First-principles data

When La2HfTiO6 (P21/c, monoclinic) is calculated with r2SCAN meta-GGA, the calculated direct gap Eg^dir is 0.64 eV. When RbAuTeO6 (Imma) is calculated with HSE06 hybrid DFT, the calculated direct gap Eg^dir is 2.04 eV. When LaLuSe3 (Cmcm, orthorhombic) is calculated with r²SCANh, the calculated direct gap Eg^dir is 1.81 eV, the ρ is 6.84 g cm⁻³ and the energy relative to the most stable decomposition products is -6 meV/atom. We ran HSE06 hybrid DFT on TlYTe2 (R-3m) and found that its calculated direct gap Eg^dir is 1.91 eV. When KLi2LuO3 (P3m1, trigonal) is calculated with r2SCAN meta-GGA, the calculated direct gap Eg^dir is 3.87 eV. We ran r2SCAN meta-GGA on Sr2ScTaO6 (P21/c) and found that its calculated direct gap Eg^dir is 4.05 eV. When Ga3Al5O12 (R3) is calculated with HSE06 hybrid DFT, the calculated direct gap Eg^dir is 6.39 eV. We ran HSE06 hybrid DFT on K5TlS3 (Imm2, orthorhombic) and found that its calculated direct gap Eg^dir is 2.90 eV.